Simulation summary

formula; symmetry; system; method; ΔE_sub [eV]
Mg2AuIn; P4/mmm, #123; point defect Ge_{In}, 1 in 8; PET-OMat-S (machine-learned potential); 0.1